First-principles data

According to LAK on r2SCAN geometries, a Ga atom (bonded to 4 O; 3.53 Å from the defect) at an O vacancy (charge +2; the missing O was bonded to 3 Ga; nearest metals Ga at 1.6 Å, Ga at 2.1 Å, Ga at 2.2 Å, Ga at 3.1 Å and Ga at 3.3 Å) in Ga₂O₃ (amorphous) (remark: such values missed their lab check; a learned potential made the glass; includes a lasting rearrangement of the glass) has a quadrupole interaction constant C_Q of the ⁷¹Ga nucleus of -7.8 MHz.

According to r²SCAN, an O atom (bonded to 3 In at 2.04 to 2.15 Å) (the lower in coupling of 2 such) in amorphous In-Ga oxide (In:Ga = 3:1) (defect-free, quenched sample 6) (remark: such values missed their lab check; a learned potential made the glass; the sign means little, as η is near 1) has a ¹⁷O NMR quadrupolar coupling parameter C_Q of -4.82 MHz and an EFG asymmetry parameter η of 0.91.

According to PBEsol on rescaled r2SCAN geometries, Bᵢ diffusion in Ta₂N [P3̄1m, #162] (at rest B takes a site of N and pushes that atom out) (remark: not checked against measurements; the lowest interstitial has a host atom off its site, which may take a high barrier to reach; in the undisturbed crystal it would dissolve less, bind to vacancies more strongly and perhaps move faster; reaching this path from the most stable site may cost more) has an activation barrier for 3D migration neglecting zero-point vibrational energy of 3.50 eV and a 3D diffusion barrier with r2SCAN zero-point correction of 3.45 eV.

According to r²SCAN, bulk AlAs (F-43m) in which 1.56% of the aluminum sites are occupied by zinc (impurity density 3.4×10²⁰ cm⁻³) (periodic array of neutral dopants, at the undoped r2SCAN lattice, no spin-orbit coupling) (remark: the same calculation in HSE06 missed its lab check) has a m*_opt (holes) of 0.580 m₀ and a bare plasma frequency ωp of 0.901 eV.

At the LDA level, GaN:Sr,Hf (8.33 and 8.33 cat%, respectively), layered hexagonal structure with the layers fixed flat (stress-free, one quasi-random Ga40Sr4Hf4N48 cell) (remark: not checked against measurements) shows a relative energy (wurtzite phase = 0) of 368.2 meV per formula unit.

At the HSE06-D3(BJ) level, the band of the bend of NH bonded to three Al (4 modes per cell) at the reacting site before the step N-H* + HfCl4 → N-HfCl3* + HCl on AlN(101̄0) with NH₂ and H coadsorbed one per site on all first-layer Al and N atoms respectively (0.9 nm² cell) shows an intensity-weighted mean harmonic frequency of 976 cm-1.

According to r²SCAN, an O atom (bonded to 2 Ga and 1 Zn; 3.47 Å from the defect) at interstitial H (charge +1; as a hydroxyl; nearest metals Ga at 2.4 Å, Zn at 2.6 Å, Ga at 2.7 Å, Zn at 2.9 Å and Ga at 3.1 Å) in gallium zinc oxide (amorphous, 1 Ga per 1 Zn) (remark: such values missed their lab check; a learned potential made the glass) has a ¹⁷O NMR quadrupolar coupling parameter C_Q of 4.54 MHz and an EFG asymmetry parameter η of 0.75.

According to harmonic transition-state theory on r2SCAN+rVV10//rev-vdW-DF2, the reaction Rh(PF3)2* → Rh(PF3)* + PF3* on Rh(100) (remark: the same calculation in rev-vdW-DF2 missed its lab check on barriers; a ligand is bound by another atom than usual; an earlier saddle may be higher) has a decadic logarithm of the forward rate coefficient in s⁻¹ at 200 °C of 9.9, a decadic logarithm of the forward rate coefficient in s⁻¹ at 300 °C of 10.3, a decadic logarithm of the forward rate coefficient in s⁻¹ at 400 °C of 10.7 and a log10 of the site-normalized backward rate constant in s⁻¹ at unit coverages, 300 °C of 9.9.

At the r2SCAN+rVV10//rev-vdW-DF2 level, the reaction CH3OH* → CH3* + OH* on Ru(10-15) precovered with 1.2 dmpd per nm² (1.69 nm² cell, dmpd: 2,4-dimethylpentadienyl) (remark: the same calculation in rev-vdW-DF2 missed its lab check on clean surfaces' barriers) shows an activation barrier relative to the adsorbed reactant of 1.52 eV, an ETS − E(separately adsorbed products) of 2.77 eV and a transition-state energy relative to the gas-phase reactant of 0.40 eV.

According to HSE06 on r2SCAN geometries, a Ga atom (bonded to 4 O at 1.83 to 1.94 Å) in amorphous Ga-Zn oxide (Ga:Zn = 5:1) (defect-free, quenched sample 7) (remark: such values missed their lab check; a learned potential made the glass) has a quadrupole interaction constant C_Q of the ⁷¹Ga nucleus of -17.4 MHz.

At the r2SCAN on HSE06 geometries level, the Te–C complex (TeSi–CSi) in diamond cubic Si [Fd3̄m, #227] (charge +1, spin 1/2, about C3v symmetry, nucleus: C with 3 Si at 1.92 Å, part of the defect and with the most spin) (remark: sensitive to the k-mesh) shows a local spin population from Voronoi analysis of 0.579 electrons.

At the r²SCAN level, an O atom (neighbours Zn at 1.86 Å (which has 4 O), In at 2.08 Å (6 O), In at 2.14 Å (4 O); 2.7 Å from the defect) at an O vacancy (charge 0; the missing O was bonded to 2 In, 1 Ga and 1 Zn; nearest metals In at 1.4 Å, Ga at 1.7 Å, In at 2.5 Å, Zn at 2.6 Å and In at 3.5 Å) in amorphous In-Ga-Zn oxide (In:Ga:Zn = 10:1:1) (remark: such values missed their lab check; a learned potential made the glass) shows a ¹⁷O NMR quadrupolar coupling parameter C_Q of 3.59 MHz and an EFG asymmetry parameter η of 0.74.